First-principles data

[rev-vdW-DF2//r²SCAN+rVV10] (101) surface of α-cristobalite SiO₂ with a single-silanol density of 4.9 nm⁻², etch step (*O)3Ti(OH) + HF(g) + H2O(g) → (*O)3TiF + H2O(g) + H2O(g) (HF replacing OH, with H2O as the proton's relay; Ti in place of the reacting Si atom), 1.63 nm² supercell (remark: not checked against measurements; a lower adsorbed state, with the proton already passed, may exist): co-adsorption energy of both molecules before reaction (negative if bound) = -1.39 eV
[r²SCAN+rVV10] H-Si(110) surface with each top Si atom singly terminated, etch step (*Si)(*SiH)2SiH + HF(g) + H2O(g) → (*Si)(*SiH)2SiF + H2(g) + H2O(g) (HF replacing H, with H2O as the proton's relay), 1.25 nm² supercell (remark: not checked against measurements): co-adsorption energy of both molecules before reaction (negative if bound) = -0.71 eV, reaction energy (from the separated reactants to the separated products) = -1.01 eV, reaction energy (from the separated reactants to the adsorbed products, before desorption) = -1.29 eV, desorption energy of both gaseous products = 0.28 eV